Computed values

Crystal & Symmetry & Case & Method & DOS within ~0.2 eV of E$_F$ [states/eV per atom] \\
\hline
Ga4P3As & R-3m & on the lattice of In4P3As & r2SCAN & 0.479 \\
TaNb2S2Se4 & P3m1 & - & optB88-vdW & 0.630 \\